| formula | space group | case | method | remark | result |
|---|---|---|---|---|---|
| Pt2CuAl | P2/m | +2% uniaxial strain along [001] | v2-sregTM | - | density of electronic states g(E) within roughly 0.2 eV on either side of the Fermi level 0.472 states/eV per atom; Fermi velocity averaged over the Fermi surface 5.220 10⁵ m/s |
| Co4Ni | Immm | +1% biaxial strain in the (100) plane | PBEsol | - | density of electronic states g(E) within roughly 0.2 eV on either side of the Fermi level 1.115 states/eV per atom; spin polarisation in the vicinity of the Fermi level -73.01 %; largest atomic spin magnetic moment 1.642 μB; avg. in-plane stress (+ = tension) 4.507 GPa |
| Nb2AlN | P6_3/mmc | ε_biax = +2.4% in the (10-10) plane | HSE06 | - | density of electronic states g(E) within roughly 0.2 eV on either side of the Fermi level 0.245 states/eV per atom; E_strained − E_unstrained 17.77 meV atom⁻¹; avg. in-plane stress (+ = tension) 7.774 GPa |
| YV2Ru3 | P4/mmm | - | PBEsol | - | density of electronic states g(E) within roughly 0.2 eV on either side of the Fermi level 0.885 states/eV per atom |
| L12 VRh3 | - | ε_biax = +1.6% in the (001) plane, all other strains zero | LDA | doubtful: the average over energy may be far from the value at the Fermi level itself, and can even change the other way | density of electronic states g(E) within roughly 0.2 eV on either side of the Fermi level 0.645 states/eV per atom |
| TiMo3 | Fm-3m | ε_biax = +2% in the (111) plane | r2SCAN | - | density of electronic states g(E) within roughly 0.2 eV on either side of the Fermi level 0.789 states/eV per atom; Fermi velocity averaged over the Fermi surface 5.622 10⁵ m/s; E_strained − E_unstrained 9.578 meV atom⁻¹; avg. in-plane stress (+ = tension) 5.372 GPa |
| Cu7Ag | P-6m2 | -0.75% biaxial strain in the (10-10) plane | TASK | - | density of electronic states g(E) within roughly 0.2 eV on either side of the Fermi level 0.301 states/eV per atom |
| VFeCoGa | F-43m | under uniaxial strain of -0.8% in the [001] direction | WC | - | density of electronic states g(E) within roughly 0.2 eV on either side of the Fermi level 0.803 states/eV per atom; Fermi velocity averaged over the Fermi surface 1.481 10⁵ m/s; spin polarisation in the vicinity of the Fermi level 82.70 %; largest atomic spin magnetic moment 0.553 μB |
| Zr6FeGaSn | P-6 | ε_biax = -1% in the (0001) plane | mBEEF | - | density of electronic states g(E) within roughly 0.2 eV on either side of the Fermi level 1.088 states/eV per atom; E_strained − E_unstrained 2.636 meV atom⁻¹; avg. in-plane stress (+ = tension) -2.068 GPa |
| Hf5Pt4Au | P4/mmm | - | PBEsol | - | density of electronic states g(E) within roughly 0.2 eV on either side of the Fermi level 0.857 states/eV per atom; GH 27.22 GPa; E_Hill 77.86 GPa; single-crystal elastic constant C11 204.2 GPa; single-crystal elastic constant C12 185.3 GPa; single-crystal elastic constant C13 175.4 GPa |
| SrNiPdGe | P-6m2 | constrained to the SrNiPdSi lattice | PBEsol | - | density of electronic states g(E) within roughly 0.2 eV on either side of the Fermi level 0.566 states/eV per atom |
| SnSe2 | R-3m | under uniaxial strain of +2% in the [11-20] direction | rev-vdW-DF2 | - | density of electronic states g(E) within roughly 0.2 eV on either side of the Fermi level 0.210 states/eV per atom; Fermi velocity averaged over the Fermi surface 2.497 10⁵ m/s; E_strained − E_unstrained 2.596 meV atom⁻¹; uniaxial stress (+ tensile, − compressive) 1.498 GPa |
| IrGe2 | Fm-3m | - | LAK | - | density of electronic states g(E) within roughly 0.2 eV on either side of the Fermi level 0.405 states/eV per atom; Fermi velocity averaged over the Fermi surface 7.512 10⁵ m/s |
| CoMn2VO6 | P1 | constrained to the CoMn2NbO6 lattice | optB86b-vdW | - | density of electronic states g(E) within roughly 0.2 eV on either side of the Fermi level 0.442 states/eV per atom; spin polarisation in the vicinity of the Fermi level -92.72 %; largest atomic spin magnetic moment 3.651 μB |
| GeSiC | Ima2 | - | PBEsol | - | density of electronic states g(E) within roughly 0.2 eV on either side of the Fermi level 0.402 states/eV per atom |
| TiPd2 | I4/mmm | -3% uniaxial strain along [100] | MS2 | - | density of electronic states g(E) within roughly 0.2 eV on either side of the Fermi level 0.571 states/eV per atom; Fermi velocity averaged over the Fermi surface 3.747 10⁵ m/s |
| Fe2Co | Cmcm | - | PBEsol | - | density of electronic states g(E) within roughly 0.2 eV on either side of the Fermi level 0.656 states/eV per atom; spin polarisation in the vicinity of the Fermi level -26.41 %; largest atomic spin magnetic moment 2.541 μB; magnetocrystalline anisotropy energy (MAE, easy axis positive) 0.012 meV atom⁻¹; magnetocrystalline anisotropy energy per unit volume (positive values favor an easy axis) 0.173 MJ/m³; orbital magnetic moment of the most magnetic element 0.050 μB |
| Cr3Si-type Nb3Si | - | under uniaxial strain of +1.6% in the [001] direction | LDA | - | density of electronic states g(E) within roughly 0.2 eV on either side of the Fermi level 1.280 states/eV per atom |
| Cu2Ni | Cmcm | - | r2SCAN | - | density of electronic states g(E) within roughly 0.2 eV on either side of the Fermi level 0.506 states/eV per atom; GH 70.31 GPa; E_Hill 187.2 GPa; ν_VRH 0.331; longitudinal wave speed cL in a polycrystal 5.469 km/s; transverse elastic wave velocity in the polycrystal 2.746 km/s |
| TiMoAs2 | Pmc2_1 | - | r2SCAN | - | density of electronic states g(E) within roughly 0.2 eV on either side of the Fermi level 0.407 states/eV per atom |
| PdInSn | R3m | - | MS-PBEl | - | density of electronic states g(E) within roughly 0.2 eV on either side of the Fermi level 0.442 states/eV per atom; Fermi velocity averaged over the Fermi surface 7.452 10⁵ m/s |
| Ag2Si3 | P-3m1 | - | r2SCAN | - | density of electronic states g(E) within roughly 0.2 eV on either side of the Fermi level 0.264 states/eV per atom |
| Pt2PdNi3 | P2/m | - | r2SCAN | - | density of electronic states g(E) within roughly 0.2 eV on either side of the Fermi level 1.003 states/eV per atom; spin polarisation in the vicinity of the Fermi level -62.92 %; largest atomic spin magnetic moment 0.938 μB |
| BaNdMn2O5 | P4/mmm | - | PBEsol | - | density of electronic states g(E) within roughly 0.2 eV on either side of the Fermi level 0.677 states/eV per atom; spin polarisation in the vicinity of the Fermi level 60.26 %; largest atomic spin magnetic moment 3.479 μB |
| La3IrNi2Pb3 | P-62m | - | WC | - | density of electronic states g(E) within roughly 0.2 eV on either side of the Fermi level 0.514 states/eV per atom |
| Sc5BiSe4 | Immm | ε_biax = -0.5% in the (001) plane | optB88-vdW | - | density of electronic states g(E) within roughly 0.2 eV on either side of the Fermi level 0.590 states/eV per atom |
| SnZrMoS6 | P3m1 | - | HSEsol+SOC | - | density of electronic states g(E) within roughly 0.2 eV on either side of the Fermi level 0.173 states/eV per atom |
| ZrWS3Se | Pm | under uniaxial strain of +1.5% in the [001] direction | GFN1-xTB (tight binding) | doubtful: it relaxed to a cell whose proportions differ from the given one's by over 8% | density of electronic states g(E) within roughly 0.2 eV on either side of the Fermi level 0.876 states/eV per atom; E_strained − E_unstrained 1.097 meV atom⁻¹; uniaxial stress (+ tensile, − compressive) 1.044 GPa |
| Au4In3Sb3 | P3m1 | - | PBEsol | - | density of electronic states g(E) within roughly 0.2 eV on either side of the Fermi level 0.367 states/eV per atom |
| CoNi5Al | I4mm | - | LDA | - | density of electronic states g(E) within roughly 0.2 eV on either side of the Fermi level 1.275 states/eV per atom; spin polarisation in the vicinity of the Fermi level -65.12 %; largest atomic spin magnetic moment 1.609 μB |
| SrAuSe2 | C2/m | - | PBEsol | doubtful: the cells may differ in a second way, such as a distortion that only some of them made, so their differences needn't come from the stated change | density of electronic states g(E) within roughly 0.2 eV on either side of the Fermi level 0.789 states/eV per atom; Fermi velocity averaged over the Fermi surface 2.811 10⁵ m/s |
| YAu2Zn5 | Immm | -0.75% biaxial strain in the (001) plane | r2SCAN | - | density of electronic states g(E) within roughly 0.2 eV on either side of the Fermi level 0.335 states/eV per atom; E_strained − E_unstrained 0.755 meV atom⁻¹; avg. in-plane stress (+ = tension) -0.916 GPa |